First-principles data

Compound	Symmetry	Case	Theory	Result
TiWAl6	C2/m, No. 12	-	PET-OMat-S (machine-learned potential)	wavenumber of the lowest-lying optical phonon at the Brillouin zone centre (negative if imaginary) 147.9 cm⁻¹
Y6ScGaN8	P2/m, No. 10	+3% biaxial strain in (001), no Poisson relaxation	DFT (PBEsol)	strain energy 29.97 meV/atom; mean biaxial stress (tension positive) 11.43 GPa
PdNi2InSb	P3m1, No. 156	+1% isotropic strain within the (0001) plane	r2SCAN meta-GGA	out-of-plane strain ε_⊥ for the (0001) orientation -0.632 %
bcc Ar	Im-3m, No. 229	-	CHGNet 0.3.0+D3(BJ) (machine-learned potential)	average volume per atom 37.7 Å³/atom